Computed values

rev-vdW-DF2 predicts that EtI adsorbed on bare Mo(110) (non-dissociative adsorption, θ = 0.89 nm⁻²) (remark: at best metastable, as a reacted form is lower in r2SCAN+rVV10) has a shortest interfacial I-Mo bond, adsorbate I to substrate Mo of 2.81 angstrom.
rev-vdW-DF2//r²SCAN+rVV10 gives the etch reaction Cu(s) + 2 Htfac(g) → Cu(tfac)2(g) + H2(g) (tfac = trifluoroacetylacetonate) of bulk Cu (space group Fm-3m) (remark: only r2SCAN+rVV10 has a lab check's verdict) an overall reaction energy per removed atom of 1.20 eV.